Calculated properties

compound & space group & system & functional & result \\
\hline
Ba3LaSn2O9 & P-3m1 & Ga substituting for Sn, 1 in 4 & r2SCAN+SOC & DOS near E$_F$ (about ±0.4 eV) 0.709 states/eV per atom \\
MgGa$_6$Al & P4/mmm & substitutional Sn impurity at the Ga site (next to 8 Ga and 4 Mg), 16.7% Sn doping & HSE & DOS near E$_F$ (about ±0.4 eV) 0.349 states/eV per atom \\
Zr$_5$Cu$_3$ & P4/mmm & - & r²SCAN & DOS near E$_F$ (about ±0.4 eV) 0.815 states/eV per atom \\
Sc5TiAs6 & C2/m & - & BEEF-vdW & DOS near E$_F$ (about ±0.4 eV) 0.330 states/eV per atom \\
La3Y2Sn3 & P63/mcm & - & vdW-DF2 & DOS near E$_F$ (about ±0.4 eV) 0.995 states/eV per atom \\
YRuPdSi2 & I-4m2 & neutral Y-on-Ru antisite, 25-atom cell & TM & DOS near E$_F$ (about ±0.4 eV) 0.374 states/eV per atom \\
Ni$_8$Au & I4/mmm & - & HISS & DOS near E$_F$ (about ±0.4 eV) 0.239 states/eV per atom; near-E$_F$ spin polarization -9.03 %; largest local spin magnetic moment μ$_{spin}$ 0.977 μB \\
Sr$_2$Mg$_2$SiGe & P4mm & substitutional Zn impurity at the Mg site, 1-in-8 replacement & r2SCAN+SOC & DOS near E$_F$ (about ±0.4 eV) 0.096 states/eV per atom \\